Calculated properties

## CaLaPd2As2 in P-3m1, +2.4% uniaxial strain along [11-20]
r²SCAN+D3(BJ) results
remark: doubtful
energy relative to the unstrained cell: 3.611 meV/atom

## Cu2ScAlSe4 in I-42m, +1.5% biaxial strain in the (001) plane, other dimensions held
r²SCAN+D3(BJ)+SOC results
energy relative to the unstrained cell: 4.904 meV/atom
mean in-plane stress, positive in tension: 2.259 GPa

## CdCu<sub>2</sub>SeSiTe<sub>3</sub> in Cm, [100] axis strained by -3%, remaining dimensions unchanged
r²SCAN results
energy relative to the unstrained cell: 7.390 meV/atom
uniaxial stress, positive in tension: -3.026 GPa

## AlGaNP in P3m1, [0001] axis strained by +4.5%, remaining dimensions unchanged
HSE06 results
energy relative to the unstrained cell: 26.25 meV/atom
uniaxial stress, positive in tension: 11.64 GPa

## 3C-AlN, uniaxial strain ∥ [111]: -0.5%
LDA results
energy relative to the unstrained cell: 0.346 meV/atom
uniaxial stress, positive in tension: -2.192 GPa

## ZrIrSb (zirconium iridium antimonide) in F-43m, -2.4% (001) biaxial strain
LDA results
energy relative to the unstrained cell: 21.30 meV/atom
mean in-plane stress, positive in tension: -7.036 GPa

## 2H-SiC in P63mc, -4.5% uniaxial strain along [0001]
r²SCAN results
energy relative to the unstrained cell: 39.21 meV/atom
uniaxial stress, positive in tension: -27.22 GPa

## AgGaO<sub>2</sub> (silver gallium oxide) in I-42d, [110] axis strained by +2.4%, remaining dimensions unchanged
r²SCAN results
energy relative to the unstrained cell: 3.989 meV/atom
uniaxial stress, positive in tension: 3.807 GPa

## Zn2GeSiN4 in I-42m, -3% uniaxial strain along [001], other dimensions held
optB86b-vdW results
energy relative to the unstrained cell: 9.267 meV/atom
uniaxial stress, positive in tension: -8.967 GPa

## Ga<sub>2</sub>Na<sub>2</sub>OSe<sub>3</sub> in C2, uniaxial strain ∥ [010]: -0.5%
PET-OMat-S (machine-learned potential) results
energy relative to the unstrained cell: 0.068 meV/atom
uniaxial stress, positive in tension: -0.184 GPa

## brownmillerite-type In<sub>2</sub>O<sub>5</sub>Sr<sub>2</sub>, [001] axis strained by +2%, remaining dimensions unchanged
PET-OMAD-S (machine-learned potential) results
energy relative to the unstrained cell: 3.101 meV/atom
uniaxial stress, positive in tension: 3.186 GPa

## SrSn<sub>4</sub>Se<sub>5</sub> (strontium tin selenide) in Immm, [010] axis strained by -3%, remaining dimensions unchanged
PET-OMAD-S (machine-learned potential) results
energy relative to the unstrained cell: 10.83 meV/atom
uniaxial stress, positive in tension: -4.556 GPa

## WC-type SZr, -2% (10-10) biaxial strain
PET-OMAD-S (machine-learned potential) results
energy relative to the unstrained cell: 13.12 meV/atom
mean in-plane stress, positive in tension: -6.155 GPa

## AcHgO6I in P312, -1.5% biaxial strain in the (0001) plane
r²SCAN+D3(BJ) results
energy relative to the unstrained cell: 4.727 meV/atom
mean in-plane stress, positive in tension: -3.249 GPa

## intermetallic Y<sub>6</sub>Co<sub>4</sub>NiPd in I4/mmm, uniaxial strain ∥ [100]: -1.2%
PET-OMat-S (machine-learned potential) results
energy relative to the unstrained cell: 0.772 meV/atom
uniaxial stress, positive in tension: -1.065 GPa

## AsBi<sub>3</sub>Ga<sub>3</sub>In in Amm2, under biaxial strain of +1% in the (001) plane, other dimensions fixed
r²SCAN results
energy relative to the unstrained cell: 1.923 meV/atom
mean in-plane stress, positive in tension: 0.962 GPa

## GeSi<sub>3</sub> in Pmma, uniaxial strain ∥ [100]: +2%
SevenNet-l3i5 (machine-learned potential) results
energy relative to the unstrained cell: 3.123 meV/atom
uniaxial stress, positive in tension: 2.355 GPa

## thortveitite-type Ge<sub>2</sub>O<sub>7</sub>Sc<sub>2</sub>, -1.5% (100) biaxial strain
optB88-vdW results
energy relative to the unstrained cell: 3.339 meV/atom
mean in-plane stress, positive in tension: -2.797 GPa

## MgPb2Se3 in P-3m1, -1.2% biaxial strain in the (0001) plane
PBEsol results
energy relative to the unstrained cell: 1.984 meV/atom
mean in-plane stress, positive in tension: -1.018 GPa

## Al<sub>3</sub>AsGa<sub>2</sub>P<sub>4</sub> in Imm2, +1.2% (010) biaxial strain
SevenNet-0 (machine-learned potential) results
energy relative to the unstrained cell: 2.515 meV/atom
mean in-plane stress, positive in tension: 1.579 GPa

## ZrMo<sub>2</sub>O<sub>8</sub> (zirconium molybdenum oxide) in C2/m, +2.25% [100]/[010] shear strain
r²SCAN+rVV10 results
energy relative to the unstrained cell: 0.979 meV/atom
shear stress: 0.966 GPa

## CaPdF<sub>6</sub> (calcium palladium fluoride) in Fm-3m, under biaxial strain of +3% in the (111) plane, other dimensions fixed
LDA results
energy relative to the unstrained cell: 12.21 meV/atom
mean in-plane stress, positive in tension: 3.737 GPa

## GaAl2PAs2 in I-4m2, +2% uniaxial strain along [001], other dimensions held
PET-MAD-S 1.6 (machine-learned potential) results
energy relative to the unstrained cell: 2.907 meV/atom
uniaxial stress, positive in tension: 2.104 GPa

## Mg<sub>5</sub>S<sub>4</sub>Te in I-4m2, +2% (001) biaxial strain
LDA results
energy relative to the unstrained cell: 2.560 meV/atom
mean in-plane stress, positive in tension: 0.790 GPa

## Ca<sub>2</sub>N<sub>4</sub>SeSr<sub>6</sub> in R3m, -0.8% (0001) biaxial strain
PBEsol results
energy relative to the unstrained cell: 0.804 meV/atom
mean in-plane stress, positive in tension: -0.623 GPa

## Bi<sub>2</sub>Na<sub>2</sub>O<sub>2</sub>SSe in P4mm, [001] axis strained by +1.5%, remaining dimensions unchanged
BLYP results
energy relative to the unstrained cell: 0.966 meV/atom
uniaxial stress, positive in tension: 1.180 GPa

## CuFSeSr in P4/nmm, uniaxial strain ∥ [110]: -2%
PET-OMAD-S (machine-learned potential) results
energy relative to the unstrained cell: 1.537 meV/atom
uniaxial stress, positive in tension: -1.418 GPa

## AlInS<sub>6</sub>Si<sub>2</sub> in Cm, uniaxial strain ∥ [100]: +1.2%
MACE-MPA-0+D3(BJ) (machine-learned potential) results
energy relative to the unstrained cell: 0.362 meV/atom
uniaxial stress, positive in tension: 0.433 GPa

## As<sub>2</sub>B<sub>3</sub>Sb in I-4m2, +2% (001) biaxial strain
r²SCAN results
energy relative to the unstrained cell: 10.02 meV/atom
mean in-plane stress, positive in tension: 5.173 GPa

## ScAlN<sub>2</sub> (scandium aluminum nitride) in P4/mmm, +2.4% (001) biaxial strain
WC results
energy relative to the unstrained cell: 14.56 meV/atom
mean in-plane stress, positive in tension: 9.399 GPa

## ZnGaAsS in R3m, +0.75% biaxial strain in the (0001) plane
MACE-MPA-0 (machine-learned potential) results
energy relative to the unstrained cell: 1.101 meV/atom
mean in-plane stress, positive in tension: 1.052 GPa

## MgNOSc in P4/mmm, uniaxial strain ∥ [001]: +1.2%
PET-MAD-S 1.6 (machine-learned potential) results
energy relative to the unstrained cell: 1.286 meV/atom
uniaxial stress, positive in tension: 3.288 GPa